Relaxed structures from a DFT study of interstitial O at the Ga core of the 90° Shockley partial in GaAs (F-43m)

They can include metastable forms and reference structures, such as a clean host or a free molecule. Learned potentials proposed many of the starting structures, and made any amorphous part.

The defect in the dipole's cell (As288Ga288O, charge +2), relaxed in r2SCAN:
577
Lattice="19.6274 -19.6999 0.0151 21.968 19.6999 -0.0305 0 0 16.0337" pbc="T T T"
As 20.42 -16.816 0.014
Ga 22.702 -15.97 0.013
As 15.679 -13.536 0.014
As 22.61 -13.52 0.013
Ga 17.998 -12.711 0.015
Ga 24.886 -12.654 0.01
As 10.987 -10.257 0.025
As 17.972 -10.253 0.012
As 24.874 -10.217 0.006
Ga 13.324 -9.434 0.005
Ga 20.289 -9.432 0.011
As 20.33 -6.974 0.009
As 27.204 -6.977 0.004
Ga 15.717 -6.16 0.005
Ga 29.509 -6.194 0.024
Ga 22.645 -6.146 0.006
Ga 8.681 -6.032 0.008
As 36.234 -3.796 -0.009
As 15.849 -3.701 0
As 22.77 -3.687 0.003
As 29.567 -3.738 0.015
As 8.691 -3.516 0.001
Ga 3.818 -2.865 0.016
Ga 18.207 -2.876 0.001
Ga 25.089 -2.856 -0.004
As 18.53 -0.429 0.001
Ga 1.059 0.427 0.048
Ga 14.025 0.44 0.012
Ga 20.856 0.425 -0.009
As 35.442 2.824 0.006
As 14.275 2.891 -0.009
As 21.141 2.874 -0.002
Ga 16.595 3.685 0.007
Ga 23.477 3.718 -0.004
Ga 37.752 3.708 -0.009
As 16.684 6.136 0.008
As 30.603 6.106 0.033
As 23.591 6.174 0.001
Ga 12.144 6.999 -0.011
Ga 18.988 6.964 0.003
Ga 25.925 6.994 0.005
Ga 32.94 6.953 0.003
As 12.139 9.423 -0.001
As 19.018 9.417 0.006
As 25.973 9.462 0.001
Ga 14.438 10.212 0.033
Ga 21.318 10.254 -0.002
Ga 28.306 10.297 0.014
As 21.285 12.712 -0.007
As 28.313 12.781 -0.007
Ga 16.696 13.464 -0.005
Ga 23.589 13.538 -0.009
As 23.482 15.996 -0.022
Ga 18.854 16.797 -0.017
As 3.397 -0.412 0.121
Ga 30.586 3.62 0.088
As 14.411 12.648 0.074
Ga 31.878 -3.015 0.22
As 32.432 -0.625 0.729
As 34.725 -0.617 1.743
Ga 24.328 0.432 1.934
Ga 11.029 0.672 1.904
As 16.979 -16.815 2.015
Ga 19.28 -15.978 2.02
As 19.166 -13.529 2.018
As 26.038 -13.47 1.999
Ga 14.473 -12.753 2.021
Ga 21.467 -12.704 2.019
As 14.472 -10.273 2.019
As 21.439 -10.252 2.013
As 28.304 -10.223 2.002
Ga 30.62 -9.493 2.011
Ga 9.82 -9.395 2.029
Ga 16.805 -9.444 2.02
Ga 23.737 -9.42 2.015
As 30.612 -7.071 2.014
As 16.851 -6.975 2.024
As 23.772 -6.971 2.01
As 9.842 -6.896 2.02
Ga 19.186 -6.156 2.016
Ga 26.076 -6.164 2.006
Ga 12.207 -6.132 1.99
As 12.313 -3.665 1.965
As 19.316 -3.696 2.019
As 26.17 -3.709 2.001
As 5.099 -3.618 2.008
Ga 35.112 -3.035 2.01
Ga 14.71 -2.864 2.005
Ga 21.652 -2.858 2.004
Ga 28.475 -2.928 2.016
Ga 7.434 -2.711 2.011
As 28.79 -0.471 1.951
As 15.103 -0.421 2.021
As 21.971 -0.409 1.986
As 7.3 -0.232 1.989
Ga 17.438 0.409 2.006
Ga 39.257 0.433 1.981
Ga 4.776 0.459 1.998
As 4.233 2.884 1.991
As 17.699 2.858 2.009
As 24.635 2.878 1.989
As 10.862 3.055 1.989
Ga 34.154 3.571 2.011
Ga 20.015 3.7 2.001
Ga 27.009 3.674 1.999
Ga 6.459 3.801 1.994
Ga 13.209 3.759 1.996
As 27.09 6.144 2.002
As 34.102 6.071 1.998
As 13.252 6.192 2.004
As 20.127 6.153 2.006
Ga 29.438 6.945 2.042
Ga 15.563 6.962 2.011
Ga 22.44 6.995 2.003
Ga 8.688 7.057 1.974
As 15.577 9.401 2.029
As 29.469 9.435 2.017
As 22.485 9.454 2.002
Ga 17.87 10.229 2.01
Ga 24.804 10.289 2
As 17.835 12.678 2.009
As 24.794 12.755 1.992
Ga 20.121 13.517 1.998
Ga 27.118 13.607 1.991
As 20.011 15.971 1.984
Ga 22.291 16.811 1.981
As 21.937 19.265 2.002
Ga 32.898 -6.297 2.121
As 31.707 2.773 2.14
As 32.86 -3.869 2.244
Ga 31.035 0.399 2.457
As 11.739 -0.428 3.906
As 38.071 -0.434 3.92
Ga 27.644 0.409 3.905
Ga 35.688 0.414 3.883
As 20.444 -16.824 4.013
Ga 22.728 -15.988 4.026
As 15.676 -13.546 4.022
As 22.618 -13.539 4.017
Ga 17.997 -12.72 4.021
Ga 24.898 -12.7 4.023
As 10.984 -10.264 4.029
As 17.975 -10.262 4.02
As 24.864 -10.26 4.016
Ga 27.155 -9.455 4.012
Ga 13.315 -9.419 4.024
Ga 20.291 -9.439 4.018
As 20.334 -6.982 4.015
As 27.161 -7.027 4.012
As 13.347 -6.938 4.023
Ga 29.472 -6.326 4.017
Ga 22.645 -6.15 4.013
Ga 15.696 -6.131 4.029
Ga 8.675 -6.016 4.029
As 29.465 -3.913 4.004
As 36.244 -3.771 4.032
As 15.805 -3.661 4.049
As 22.765 -3.695 4.006
As 8.684 -3.501 4.026
Ga 3.827 -2.859 3.999
Ga 18.178 -2.857 4.023
Ga 25.079 -2.87 4.001
Ga 11.15 -2.845 3.969
As 3.528 -0.399 3.957
As 18.48 -0.409 4.05
As 25.344 -0.418 3.974
Ga 1.174 0.428 3.964
Ga 20.847 0.424 4.007
As 28.147 2.832 4.026
As 14.277 2.88 3.995
As 21.143 2.872 4.001
As 35.415 2.856 3.998
As 7.543 3.018 4.014
Ga 16.587 3.692 4.01
Ga 23.481 3.707 3.994
Ga 37.753 3.697 3.982
Ga 9.787 3.898 4.042
As 16.679 6.141 4.017
As 23.594 6.167 4.001
As 9.827 6.302 3.982
Ga 32.939 6.941 4.01
Ga 12.139 7.018 4.012
Ga 18.984 6.966 4.008
Ga 25.926 6.991 4.002
As 12.136 9.444 4.013
As 19.019 9.416 4.009
As 25.973 9.462 4.001
Ga 14.445 10.194 4.042
Ga 21.319 10.257 4.005
Ga 28.304 10.302 4.01
As 21.29 12.713 3.998
As 28.312 12.789 3.998
Ga 16.696 13.479 4.02
Ga 23.594 13.544 3.992
As 23.491 16.001 3.978
Ga 18.858 16.815 3.98
Ga 14.059 0.43 4.05
Ga 30.568 3.612 4.134
As 30.595 6.098 4.074
As 14.429 12.622 4.082
Ga 31.674 -3.04 4.248
Ga 8.106 0.641 4.28
As 31.154 -0.637 4.774
Ga 10.268 0.638 5.498
As 28.851 -0.62 5.762
As 34.77 -0.485 5.924
Ga 39.272 0.418 5.916
As 22.015 19.291 5.942
As 16.965 -16.83 6.015
Ga 19.275 -16.001 6.02
As 19.164 -13.547 6.023
As 26.035 -13.489 6.039
Ga 14.508 -12.712 6.028
Ga 21.467 -12.722 6.025
As 21.435 -10.268 6.022
As 14.491 -10.247 6.024
As 28.302 -10.226 6.021
Ga 30.614 -9.479 6.035
Ga 9.818 -9.401 6.033
Ga 16.82 -9.432 6.021
Ga 23.733 -9.439 6.022
As 30.609 -7.051 6.042
As 16.865 -6.972 6.019
As 23.761 -6.991 6.018
As 9.83 -6.907 6.033
Ga 19.195 -6.153 6.017
Ga 26.063 -6.194 6.019
Ga 12.179 -6.081 6.032
As 26.133 -3.75 6.014
As 5.006 -3.699 6.012
As 19.326 -3.697 6.014
As 12.235 -3.591 6.047
Ga 28.431 -3.024 5.989
Ga 21.659 -2.858 6.01
Ga 35.085 -2.947 6.019
Ga 7.306 -2.815 6.02
As 21.966 -0.41 6.006
Ga 4.476 0.417 6.042
Ga 24.293 0.443 5.992
As 4.218 2.878 6.023
As 17.691 2.862 6.016
As 24.614 2.886 6.007
As 10.929 2.964 5.957
Ga 13.222 3.742 6.009
Ga 20.013 3.692 6.005
Ga 26.973 3.701 6.001
Ga 34.232 3.689 6.038
Ga 6.466 3.773 6.043
As 20.122 6.149 6.011
As 13.259 6.18 6.005
As 27.075 6.162 6.014
As 34.153 6.151 6.013
Ga 8.686 7.048 6.002
Ga 15.562 6.968 6.026
Ga 22.436 6.979 6.005
Ga 29.42 6.972 6.05
As 15.582 9.406 6.043
As 22.473 9.437 6.007
As 29.458 9.45 6.023
Ga 17.878 10.225 6.014
Ga 24.789 10.258 6.005
As 17.852 12.67 6.011
As 24.759 12.718 5.998
Ga 20.131 13.532 6
Ga 27.073 13.545 5.998
As 20.025 15.991 5.985
Ga 22.31 16.83 5.981
Ga 32.905 -6.29 6.095
Ga 14.646 -2.796 6.06
As 6.759 -0.4 6.061
Ga 17.32 0.42 6.067
As 32.872 -3.858 6.175
As 14.92 -0.341 6.194
As 31.906 2.824 6.153
Ga 32.548 0.443 6.464
As 10.159 -0.394 7.742
Ga 10.817 -2.787 7.947
As 25.507 -0.414 7.93
As 38.229 -0.44 7.946
Ga 27.901 0.422 7.895
Ga 35.932 0.387 7.87
As 20.426 -16.827 8.032
Ga 22.71 -15.991 8.035
As 15.681 -13.543 8.029
As 22.618 -13.536 8.032
Ga 17.999 -12.717 8.026
Ga 24.898 -12.677 8.034
As 10.982 -10.255 8.041
As 17.976 -10.26 8.023
As 24.879 -10.233 8.029
Ga 13.315 -9.423 8.028
Ga 20.291 -9.435 8.022
Ga 27.177 -9.419 8.026
As 20.336 -6.978 8.02
As 27.203 -6.976 8.027
As 13.359 -6.945 8.016
Ga 29.511 -6.197 8.04
Ga 8.596 -6.124 8.037
Ga 15.709 -6.148 8.021
Ga 22.648 -6.144 8.018
As 36.238 -3.795 8.004
As 8.505 -3.664 8.037
As 15.835 -3.689 8.015
As 22.776 -3.686 8.013
As 29.568 -3.74 8.032
Ga 3.814 -2.869 8.03
Ga 18.196 -2.87 8.017
Ga 25.092 -2.855 8.011
As 18.521 -0.424 8.015
Ga 1.11 0.417 8.034
Ga 20.848 0.426 7.998
As 35.443 2.822 8.018
As 7.62 2.884 8.009
As 21.139 2.873 8.012
As 28.183 2.861 7.983
As 14.356 2.997 8.025
Ga 23.472 3.712 8.01
Ga 37.755 3.702 8.002
Ga 9.848 3.812 7.962
Ga 16.642 3.753 8.021
As 30.601 6.106 8.048
As 9.832 6.235 7.985
As 16.711 6.186 8.028
As 23.582 6.165 8.015
Ga 12.136 6.997 8.005
Ga 19.008 6.993 8.018
Ga 25.913 6.977 8.02
Ga 32.938 6.954 8.018
As 12.136 9.422 8.012
As 19.028 9.438 8.022
As 25.95 9.438 8.016
Ga 14.436 10.211 8.048
Ga 21.326 10.265 8.012
Ga 28.275 10.257 8.029
As 21.288 12.72 8.008
As 28.25 12.723 8.013
Ga 16.697 13.465 8.008
Ga 23.59 13.541 8.005
As 23.48 15.997 7.994
Ga 18.861 16.796 7.992
As 3.459 -0.416 8.086
Ga 7.871 0.405 8.085
Ga 30.584 3.621 8.103
As 14.412 12.647 8.088
Ga 31.879 -3.015 8.236
Ga 13.864 0.617 8.29
As 32.435 -0.626 8.745
Ga 11.62 0.658 9.361
As 34.732 -0.618 9.755
As 12.236 -3.546 9.91
Ga 24.34 0.433 9.941
As 10.979 2.974 9.929
As 16.972 -16.822 10.027
Ga 19.27 -15.982 10.028
As 19.162 -13.532 10.029
As 26.044 -13.514 10.024
Ga 14.472 -12.759 10.033
Ga 21.461 -12.704 10.025
As 14.475 -10.279 10.026
As 21.438 -10.252 10.025
As 28.305 -10.248 10.022
Ga 16.809 -9.451 10.027
Ga 30.616 -9.5 10.026
Ga 9.821 -9.396 10.049
Ga 23.734 -9.414 10.023
As 30.611 -7.075 10.03
As 16.859 -6.985 10.023
As 23.771 -6.966 10.023
As 9.834 -6.9 10.034
Ga 19.191 -6.162 10.023
Ga 26.076 -6.16 10.025
Ga 12.18 -6.046 9.983
As 5.022 -3.678 10.046
As 19.329 -3.702 10.018
As 26.171 -3.706 10.018
Ga 35.114 -3.037 10.025
Ga 21.66 -2.857 10.013
Ga 28.476 -2.927 10.032
Ga 14.687 -2.82 9.997
As 28.79 -0.47 9.965
As 21.991 -0.409 9.983
Ga 17.489 0.417 10.045
Ga 39.252 0.427 9.975
As 4.227 2.871 10.028
As 17.718 2.869 10.021
As 24.636 2.879 10.004
Ga 34.153 3.569 10.025
Ga 6.481 3.739 9.987
Ga 20.025 3.702 10.021
Ga 27.009 3.674 10.015
Ga 13.227 3.847 10
As 27.089 6.142 10.018
As 34.1 6.07 10.013
As 20.131 6.155 10.021
As 13.276 6.257 10.027
Ga 8.694 7.025 9.987
Ga 15.584 6.996 10.033
Ga 22.44 6.989 10.021
As 15.588 9.427 10.047
As 22.476 9.445 10.019
As 29.466 9.43 10.032
Ga 17.879 10.244 10.028
Ga 24.791 10.268 10.02
As 17.838 12.688 10.026
As 24.764 12.728 10.014
Ga 20.123 13.521 10.014
Ga 27.081 13.559 10.021
As 20.009 15.973 10.001
Ga 22.288 16.809 9.997
As 21.93 19.262 9.974
Ga 32.897 -6.3 10.136
Ga 7.336 -2.808 10.079
As 15.188 -0.405 10.062
Ga 4.63 0.424 10.091
Ga 29.437 6.942 10.059
As 7.029 -0.352 10.241
As 31.706 2.773 10.155
As 32.861 -3.87 10.26
Ga 31.035 0.398 10.472
As 11.621 -0.291 11.753
As 38.074 -0.433 11.929
Ga 27.647 0.41 11.921
Ga 35.691 0.412 11.896
As 20.417 -16.82 12.03
Ga 22.696 -15.974 12.028
As 15.674 -13.549 12.035
As 22.602 -13.528 12.029
Ga 17.994 -12.721 12.033
Ga 24.883 -12.686 12.009
As 10.986 -10.266 12.045
As 17.974 -10.263 12.032
As 24.858 -10.249 12.022
Ga 27.156 -9.461 12.023
Ga 13.314 -9.414 12.019
Ga 20.289 -9.438 12.03
As 20.333 -6.982 12.028
As 27.161 -7.031 12.028
As 13.35 -6.929 11.99
Ga 29.472 -6.328 12.034
Ga 15.707 -6.147 12.023
Ga 22.644 -6.146 12.026
Ga 8.677 -6.024 12.045
As 29.465 -3.914 12.021
As 15.829 -3.686 12.007
As 22.766 -3.692 12.021
As 8.703 -3.509 12.039
Ga 3.786 -2.894 12.045
Ga 18.199 -2.869 12.019
Ga 25.08 -2.865 12.018
Ga 11.173 -2.725 11.971
As 3.358 -0.44 11.99
As 18.578 -0.426 12.043
As 25.346 -0.413 11.991
Ga 1.06 0.424 11.985
Ga 14.003 0.403 12.02
Ga 20.91 0.424 12.018
As 28.147 2.833 12.043
As 14.286 2.876 11.985
As 21.154 2.875 12.022
As 35.411 2.854 12.014
As 7.586 2.992 12.038
Ga 16.589 3.687 12.016
Ga 23.488 3.709 12.014
Ga 37.748 3.694 11.996
Ga 9.873 3.788 11.953
As 16.686 6.141 12.033
As 9.838 6.224 11.98
As 23.596 6.167 12.02
Ga 32.941 6.939 12.027
Ga 12.132 7.022 12.026
Ga 18.988 6.963 12.023
Ga 25.928 6.988 12.02
As 12.128 9.447 12.034
As 19.017 9.414 12.027
As 25.972 9.456 12.02
Ga 21.315 10.248 12.024
Ga 28.305 10.293 12.027
As 21.276 12.703 12.019
As 28.309 12.776 12.018
Ga 16.694 13.48 12.039
Ga 23.577 13.523 12.016
As 23.458 15.977 12.009
Ga 18.855 16.815 11.998
As 36.241 -3.771 12.051
As 30.596 6.099 12.093
Ga 14.442 10.195 12.06
As 14.426 12.622 12.1
Ga 30.569 3.612 12.152
Ga 31.675 -3.041 12.264
Ga 7.697 0.608 12.501
As 31.155 -0.637 12.79
As 28.852 -0.619 13.78
Ga 10.811 0.722 13.829
As 34.777 -0.483 13.945
Ga 39.241 0.417 13.948
As 16.951 -16.829 14.035
Ga 19.257 -15.993 14.038
As 19.154 -13.54 14.041
As 26.016 -13.44 14.03
Ga 14.509 -12.711 14.039
Ga 21.456 -12.712 14.039
As 21.428 -10.26 14.038
As 14.49 -10.244 14.027
As 28.308 -10.243 14.027
Ga 16.82 -9.434 14.035
Ga 23.727 -9.431 14.031
As 16.865 -6.974 14.028
As 23.757 -6.984 14.033
As 9.853 -6.903 14.04
Ga 19.196 -6.157 14.032
Ga 26.061 -6.192 14.033
Ga 12.209 -6.109 14.011
As 5.006 -3.741 14.043
As 19.329 -3.7 14.026
As 26.131 -3.748 14.03
As 12.311 -3.632 13.979
Ga 28.43 -3.023 14.006
Ga 7.332 -2.893 14.032
Ga 14.711 -2.862 14.027
Ga 21.663 -2.859 14.028
Ga 35.084 -2.946 14.037
As 15.087 -0.419 14.039
As 21.986 -0.412 14.036
Ga 17.435 0.413 14.028
Ga 24.306 0.445 14.018
O 8.987 0.488 13.992
As 4.198 2.911 14.022
As 17.692 2.86 14.027
As 24.619 2.889 14.028
As 11.009 3.105 13.98
Ga 20.014 3.693 14.026
Ga 26.977 3.704 14.021
Ga 6.447 3.842 14.004
Ga 13.296 3.806 13.99
As 20.122 6.146 14.029
As 34.154 6.15 14.03
As 13.289 6.225 14.02
As 27.08 6.165 14.033
Ga 8.696 7.024 13.988
Ga 15.587 6.99 14.039
Ga 22.436 6.976 14.026
As 22.47 9.43 14.027
As 29.465 9.455 14.041
Ga 17.884 10.23 14.032
Ga 24.786 10.248 14.026
As 17.85 12.672 14.031
As 24.751 12.702 14.02
Ga 20.127 13.531 14.022
Ga 27.066 13.514 14.021
As 20.012 15.987 14.008
Ga 22.292 16.827 14.01
As 21.968 19.287 13.986
Ga 30.613 -9.476 14.055
Ga 9.825 -9.401 14.052
As 30.608 -7.049 14.061
Ga 32.905 -6.289 14.114
As 6.386 -0.578 14.109
Ga 4.209 0.452 14.06
Ga 34.233 3.688 14.056
Ga 29.423 6.975 14.07
As 15.59 9.421 14.062
As 32.872 -3.856 14.193
As 31.906 2.823 14.171
Ga 32.552 0.442 14.48
Ga 7.792 0.625 15.613
As 11.637 -0.374 15.873
Ga 27.901 0.422 15.916
Ga 35.929 0.39 15.9
Ga 27.179 -9.42 16.03
As 13.369 -6.962 16.02
Ga 11.148 -2.825 15.99
As 25.507 -0.415 15.958
As 38.224 -0.439 15.987
As 28.185 2.86 16.002
As 7.574 3.018 15.984
Ga 9.834 3.852 15.961
As 9.831 6.266 16.007
